When the oxidation of the Si-Si bond in the silicon cluster model SiF₃-SiH₃ by aqueous H₂O₂/NH₃ (3 extra waters included explicitly, relative to the preassociated etchant at 1 M, multistep oxidation path) is calculated with ωB97M-V/C-PCM//B3LYP-D4 (remark: this method missed its lab check; in ωB97M-V/SMD it lies below a neighboring minimum, so is no barrier from that side), the ΔG‡(TS2, H transfer) measured from the separated reactants at 25 °C is 36.3 kJ/mol. When Al on Ga's site next to Li on Ga's site in wurtzite GaN (P63mc) (charge -1, spin 1/2, about C1 symmetry, nucleus: Ga with 4 N at 1.93 to 1.96 Å, 1.94 Å from the atom with the most spin, the higher in isotropic coupling's size of 2 such) is calculated with HSE06 hybrid DFT (remark: the isotropic part lacks core polarization), the ⁶⁹Ga A-tensor eigenvalue of least magnitude is -92.6 MHz, the middle principal value of A(⁶⁹Ga) by magnitude is -93.3 MHz and the gallium-69 hyperfine parameter along the principal axis of strongest coupling is -94.1 MHz. When F/Nb(110) with 26.1 F atoms nm⁻² adsorbed on the originally clean surface (0.92 nm² supercell) is calculated with r2SCAN+rVV10 (remark: a rebuilt layer, which a real surface needn't reach), the mean Bader charge before modification of surface Nb bonded to 3 F of the added atoms is -0.11 e, the mean Bader charge of surface Nb bonded to 3 added F, after modification is 0.67 e, the dbb(Nb–Nb), mean over intact back bonds, before modification, surface Nb bonded to 3 added F is 2.826 Å and the average length of the unbroken Nb–Nb back bonds after surface modification, for surface Nb atoms with 3 added F attached is 2.840 Å. When the aqueous cleavage of the Si-H bond of SiH(NH2)2-H (a cluster model of hydrogen-rich nitride or polysilazane) by water (3 further explicit waters, in pure water, associative path) is calculated with PBE0-D3(BJ)/SMD//B3LYP-D4 (remark: this method missed its lab check; the change with temperature is unreliable; another path, with a much lower barrier, may be taken instead), the log10 of the per-bond transition state theory rate in s⁻¹ at 80 °C in pure H2O is 2.1 and the log10 of the per-bond transition state theory rate in s⁻¹ at 160 °C in pure H2O is 2.7. When an ordered alloy with Be substituting for 1 of 16 Mo atoms in Mo (molybdenum) (No. 229) (neutral Mo₁₅Be supercell, space group Pm-3m, uniaxial tension along [100], transverse stresses relaxed) is calculated with RPBE, the true stress at 12.5% tensile strain is 23.1 GPa, the true stress at 13.8% tensile strain is 22.8 GPa and the true stress at 15% tensile strain is 21.5 GPa. When a Si vacancy with added H near the interface of SiO2 on Si0.75Ge0.25(001) strained to Si (3.5 Å into the Si0.75Ge0.25 from interface 1) is calculated with HSE06 hybrid DFT (remark: one site in one model; a nearby site is lower; a lower state of another sort isn't counted; includes a wider rearrangement of the stack; the defect moves or rebonds away from this site; not checked against measurements), the E_bind(H) referenced to H interstitial 8.3 Å deep in Si₀.₇₅Ge₀.₂₅, EF at valence-band maximum of Si₀.₇₅Ge₀.₂₅, positive for binding is 2.43 eV and the energy gained by moving H from an interstitial site 8.3 Å into Si₀.₇₅Ge₀.₂₅ to the bound site, EF at the gap centre of Si₀.₇₅Ge₀.₂₅ is 2.98 eV. We ran HSE06 ΔSCF on r2SCAN geometries on a Zn atom (neighbours O at 1.94, 1.96 and 1.97 Å; H at 1.69 Å; nearest metal Zn at 2.66 Å; 1.69 Å from the defect) at an O vacancy holding two H (charge 0; as two H on metals; the missing O was bonded to 1 In and 3 Zn; nearest metals In at 2.0 Å, Zn at 2.1 Å, Zn at 2.1 Å, Zn at 2.3 Å and In at 3.3 Å) in amorphous In-Zn oxide (In:Zn = 1:3) (remark: not checked against measurements; a learned potential made the glass) and found that its Zn 2p core-level binding energy shift relative to the Zn average in the defect-free film is -0.33 eV. When a gallium atom occupying a tin lattice site paired with an indium atom occupying a tin lattice site in tetragonal rutile tin dioxide (charge -1, spin 1/2, about Cs symmetry, nucleus: Ga with 6 O at 1.91 to 2.13 Å, part of the defect, 2.13 Å from the atom with the most spin) is calculated with HSE06 hybrid DFT (remark: the isotropic part lacks core polarization), the A_iso(⁶⁹Ga) is -35.8 MHz and the ⁶⁹Ga anisotropic hyperfine parameter b (A∥ = a + 2b) is 0.23 MHz. When a gallium atom occupying an aluminum lattice site paired with interstitial hydrogen in α-alumina (spin-polarized, total moment 0 μB at charge state +1 and 1 μB at charge state 0, not the lowest-energy structure but a metastable one at charge state +1) is calculated with DD-r2SCAN (remark: one charge is never the lowest (negative U); one vibration describes it poorly; such values missed their lab check), the dimensionless Huang–Rhys coupling constant S for the defect relaxing in charge state +1 from its charge 0 geometry is 29, the accepting-mode phonon energy ħΩ for charge state +1, along the +1/0 configuration coordinate is 171 meV and the accepting-mode phonon energy ħΩ for charge state 0, along the +1/0 configuration coordinate is 72 meV. When a single interstitial Ni atom in a-LaAlO₃ (q = 0, mean over supercells) is calculated with r2SCAN+rVV10 on r2SCAN geometries (remark: not checked against measurements; a learned potential made the glass), the barrier to diffuse 10 Å from its lowest-energy site is 1.83 eV. When the reaction H2O(g) + H* → OH* + H2(g) (exchange with a surface group; the molecule's H atom bonds to the surface group's H atom, and the rest of the molecule stays on the surface) at a surface In atom on H-covered InN(0001) surface (H coverage of 3/4 monolayer, surface supercell of 1.30 nm²) is calculated with transition-state theory on rev-vdW-DF2//r2SCAN+rVV10 (remark: not checked against measurements), the log10 of the reaction rate per free site in s⁻¹ from the gas at 1 Torr and 550 °C is 4.8, the log10 of the reaction rate per free site in s⁻¹ from the gas at 1 Torr and 700 °C is 4.6, the log10 of the rate constant in s⁻¹ from the adsorbed state at 400 °C is 8.8, the log10 of the rate constant in s⁻¹ from the adsorbed state at 550 °C is 9.6 and the log10 of the rate constant in s⁻¹ from the adsorbed state at 700 °C is 10.1. When a Zn atom (neighbours O at 1.96, 1.98 and 2.05 Å; H at 1.58 Å; nearest metal Zn at 2.87 Å; 1.58 Å from the defect) at interstitial H (charge -1; as H on metal; nearest metals Zn at 1.6 Å, In at 2.2 Å, Zn at 2.6 Å, Ga at 2.7 Å and Ga at 3.1 Å) in amorphous In-Ga-Zn oxide (In:Ga:Zn = 1:3:6) is calculated with LAK on r2SCAN geometries (remark: such values missed their lab check; a learned potential made the glass; usually not the lowest form at this charge; includes a lasting rearrangement of the glass), the C_Q(⁶⁷Zn) is 24.9 MHz and the asymmetry ηQ of the quadrupole coupling tensor is 0.50. When layered hexagonal GaN alloyed with Zn and Ti (8.33% and 8.33% of the cation sublattice, respectively), flat layers imposed (in-plane cell vectors of the wurtzite phase's (0001) plane scaled by 0% biaxial strain, one special quasi-random Ga₄₀Zn₄Ti₄N₄₈ cell) is calculated with DFT-LDA (remark: not checked against measurements), the lattice parameter a is 3.169 Å and the c is 4.915 Å. We ran HSE06 hybrid DFT on Si on Y's site next to Zr on Y's site in cubic Y2O3 (Ia-3) (charge +1, spin 1/2, on the Y site with 6 O at a mean 2.28 Å and the Y site with 6 O at a mean 2.28 Å, about C1 symmetry, nucleus: Zr with 6 O at 2.05 to 2.76 Å, part of the defect and with the most spin) (remark: this charge is never the stable one) and found that its atomic spin population (Voronoi partitioning) is 0.453 electrons, its site-projected net spin of s character (PAW sphere) is 0.047 electrons, its atomic p spin population ρp (PAW sphere) is 0.004 electrons, its atomic d spin population ρd (PAW sphere) is 0.226 electrons and its f component of the site's PAW-sphere spin magnetisation is 0.001 electrons. When interstitial H in zinc-blende CdTe (F-43m) is calculated with r2SCAN+rVV10, the nearest-neighbor H-Te distance (charge state +1) is 1.68 Å and the nearest-neighbor H-Cd distance (charge state -1) is 1.94 Å. We ran r2SCAN+rVV10 on a ferroelectric Pca2_1 ZrO₂(001) film sandwiched between Ti-terminated TiN(111) electrodes under short-circuit conditions (8 cation planes thick, rock-salt TiN strained to fit the film, abrupt single-domain model, polarization counted from cubic fluorite, with 1/2 H added for each outermost cation at its top interface, polarized away from the top interface, planes counted from the interface that the polarization points away from) (remark: not checked against measurements) and found that its DOS(EF) of cation plane 1 is 0.24 per eV per cation, its DOS(EF) of cation plane 2 is 0.028 per eV per cation, its DOS(EF) of cation plane 3 is 0.0040 per eV per cation, its DOS(EF) of cation plane 4 is 0.0023 per eV per cation, its DOS(EF) of cation plane 5 is 0.0074 per eV per cation and its DOS(EF) of cation plane 6 is 0.071 per eV per cation. We ran r2SCAN meta-GGA on a ruthenium atom occupying a gallium lattice site in GaAs (gallium arsenide) (lowest-energy configuration for each charge state) (remark: the spin is unsure) and found that its defect relaxation volume in charge state -1 at EF = E_VBM is -1.3 Å^3, its relaxation volume ΔV_rel of the -1 charge state, Fermi energy at the conduction band edge is -19.0 Å^3, its slope of defect formation energy vs. (001) biaxial tensile strain, charge state -1, Fermi level at VBM is 7 meV/%, its strain derivative of the defect formation energy for uniaxial stress along [110] (tensile strain positive), charge state -1, EF at the VBM, minimum over defect orientations is -18 meV/% and its max ∂E_form/∂ε for [110] uniaxial stress, tension positive, maximum taken over orientations, charge state q = -1, εF = VBM is 25 meV/%. When a freestanding (100) thin film (t = 0.44 nm) of OsSi (osmium monosilicide) (No. 221) (3 atomic layers, Si-terminated on both sides, T = 300 K, transport along [010]) is calculated with RPBE on rescaled r2SCAN geometries (remark: not checked against measurements), the ballistic conductance per unit width is 4.72 G₀/nm, the G_ballistic/A is 0.820 ×10¹⁵ S/m², the conductance per unit cross section relative to bulk in the ballistic limit is 1.80 and the σ/σ_bulk (same constant τ) is 0.932. We ran r2SCAN meta-GGA on interstitial-type O defect near the boundary of a SiO₂ layer on Si₃N₄ (amorphous SiO₂ layer, 0.5 Å away from interface 2, bonded to 2 silicon atom(s) when the charge is +2 and 2 when it is -2) (remark: one site in one model; includes a wider rearrangement of the stack; the defect moves or rebonds away from this site; not converged with the cell's size; the same calculation in HSE06 missed its lab check) and found that its disproportionation energy U_eff for 2 D^q → D^(q+1) + D^(q−1), q = +1 is 1.02 eV. When a scandium atom occupying a tungsten lattice site in WSi₂ (tungsten disilicide) (No. 139) is calculated with optB86b-vdW on r2SCAN geometries (remark: not checked against measurements; may not be converged with the cell's size), the heat of solution of scandium (references: bulk Sc and bulk W) is 0.64 eV. We ran r2SCAN meta-GGA on interstitial germanium in ZrB₂ (zirconium diboride) (No. 191) (remark: not checked against measurements; may not be converged with the cell's size; it pushes an atom of B off its site) and found that its heat of solution of Ge from bulk germanium is 8.60 eV. When the reaction Si2H6* + F* → SiH3SiH2* + HF* on Si-terminated Mo3Si(110) precovered with 14.8 F per nm² (1.35 nm² cell) is calculated with harmonic transition-state theory on optB88-vdW//rev-vdW-DF2 (remark: the same calculation in rev-vdW-DF2 missed its lab check on clean surfaces' barriers; the surface itself rearranges; the layer rearranges into a lower form than its reference; it may split as it lands; the layer has a lower arrangement that the search missed; the barrier may be too high, as the path starts above the reactants' lowest state; the layer rearranges into a higher form than its reference, and a lower one may exist; may include a further rebuilding of the surface), the log10 of the forward rate constant in s⁻¹ at 200 °C, per site at unit coverages is -12.2, the log10 of the forward rate constant in s⁻¹ at 300 °C, per site at unit coverages is -8.2 and the log10 of the forward rate constant in s⁻¹ at 400 °C, per site at unit coverages is -5.3. We ran r2SCAN on r2SCAN+rVV10 geometries on one Kr atom in a-Si:H with 10 at.% H (H₁₂Si₁₀₈ model) (at one cell's bottleneck, in a ring of 8 Si atoms, centred 2.17 Å from the nearest atom of the undisturbed glass, closest contact Kr to Si 2.82 Å) (remark: not checked against measurements; a learned potential made the glass; bonds of the glass change; a lower path may be missing) and found that its permeation barrier (highest point on the lowest-barrier path through the glass, relative to the free gas) is 5.74 eV and its migration energy Em (deepest site to the peak of the lowest-barrier path across the glass) is 5.57 eV. We ran PBEsol ΔSCF on r2SCAN+rVV10 geometries on a C atom (bonded to H and 2 C; one of 4 alike) of intact adsorbed HfCp(NMe2)3 on bare CoSi2(111), ending in a Si-Co-Si trilayer (coverage 0.91 per nm²) (remark: not checked against measurements; partly dissociated, with a bond stretched by over 18%; the hole is probably overscreened in this small cell; a charge-transfer final state, so the main line may lie higher) and found that its core-level C 1s binding-energy shift (relative to C bonded to H, 2 C and Hf in gaseous HfCp(NMe2)3, after adding the adsorbate-free surface's work function) is -0.69 eV. We ran one-shot HSE06 on r2SCAN+rVV10 orbitals and geometries on a free-standing (101) film of 6 cation layers cut from tetragonal (P42/nmc) HfO2 (indexed on a 3.6 × 3.6 × 5.2 Å cell, with 2 H2O taken up on each face, doped with 1 Si for Hf per 45 Å² cell, dopants in the second cation layer at the face with the lower vacuum level before doping) (remark: not checked against measurements; sensitive to the arrangement of H; the k-mesh can miss a band edge) and found that its IP at the higher-vacuum-level face (pre-doping) is 7.72 eV, its IP at the lower-vacuum-level face (pre-doping) is 6.92 eV, its χ at the face whose vacuum level was higher before doping is 2.40 eV, its EA, face with the lower undoped vacuum level is 1.59 eV and its calculated VBM–CBM gap (counting any surface states) is 5.33 eV. When polar orthorhombic (Pca21) HfO2 with Al on 6.25% of the cation sites and Ta on 6.25% of the cation sites ((001) film at 0% biaxial strain, one quasi-random Hf28Al2Ta2O64 cell, lowest unconstrained path found for polarization reversal in 32 formula units) is calculated with r2SCAN+rVV10, the transition-state cell volume normalised by the number of cation sites is 32.88 Å^3 and the calculated VBM–CBM gap (at the transition state) is 4.38 eV. When F_O in amorphous Ga-Zn oxide (Ga:Zn = 2:1) (mean value over the sites) is calculated with HSE06 + transition-state theory with r2SCAN prefactors (remark: a learned potential made the glass; not checked against measurements; a lower hop is often missed; one hop doesn't show how mobile it is), the log10 Γ for the lowest-barrier hop of F to another site, Γ in s⁻¹, q = +1, 100 °C is -8.1, the log10 Γ for the lowest-barrier hop of F to another site, Γ in s⁻¹, q = +1, 250 °C is -2.0 and the log10 Γ for the lowest-barrier hop of F to another site, Γ in s⁻¹, q = +1, 400 °C is 1.3. When a copper atom occupying a zinc lattice site paired with a sulfur atom occupying an oxygen lattice site in ZnO (zinc oxide) (charge +1, spin 1, about Cs symmetry, nucleus: O with 1 Cu at 1.90 Å and 3 Zn at 2.02 to 2.03 Å, 1.9 Å from the atom with the most spin) is calculated with PBEsol on HSE06 geometries (remark: another electronic state than HSE06's), the a_iso(¹⁷O) is -15.3 MHz, the anisotropic part b of the ¹⁷O hyperfine interaction (A∥ = a_iso + 2b) is -13.7 MHz, the ¹⁷O CQ is -3.06 MHz and the atomic spin population (Voronoi partitioning) is 0.193 electrons. We ran DFT (PBEsol) on an individual silver atom adsorbed on the (0001) surface of titanium under an equibiaxial compressive strain of 1.5% (remark: the program warned about an electronic state) and found that its shortest adatom–Ti bond length at the global-minimum site is 2.67 Å, its adatom height at the lowest-energy site, relative to the outermost atom of the clean surface is 2.02 Å and its unsigned Hirshfeld spin moment of the adatom in its ground-state adsorption site is 0.02 Bohr magnetons. We ran r2SCAN+rVV10 on zincblende ZnO with 8.33% Mn cation substitution (fully relaxed Zn₄₄Mn₄O₄₈ supercell, one special quasi-random structure) and found that its effective coordination number of Zn is 4.0, its mean bond length around Zn is 1.967 Å, its effective coordination number of Mn is 4.0, its mean bond length around Mn is 2.029 Å, its effective coordination number of O is 4.0 and its mean bond length around O is 1.971 Å. We ran HSE06 ΔSCF on an In atom (bonded to 1 O at 2.37 Å, 2 As at 2.77 to 2.79 Å and 1 Al at 2.79 Å; 1.4 Å from the defect's centre; 0.1 Å into the amorphous Al2O3 from the interface) at an O vacancy (charge 0; 0.8 Å into the amorphous Al2O3 from the interface) in a stack of overlayer of Al₂O₃ on (001)-oriented In₀.₅Ga₀.₅As terminated by cations (remark: atoms' shifts narrowly missed their lab check; one small model of the interface; the alloy is an ordered stand-in; atoms move off their sites; includes this model's interface dipole) and found that its shift in the indium 3d core-electron binding energy from its mean inside the pristine In₀.₅Ga₀.₅As is 0.04 eV. When Rh6 cluster adsorbed on clean alpha-MoO₃(010) (minimum-energy configuration found, non-reacted with the surface) is calculated with DFT (PBEsol) (remark: the same calculation in r2SCAN+rVV10 missed its lab check; includes a change of depth between the clusters), the fragmentation energy into adsorbed clusters of 4 and 2 atoms is 0.42 eV.